Compound	Space group	Method	Bulk modulus [GPa]
AlInO3	Pm-3m	r2SCAN	209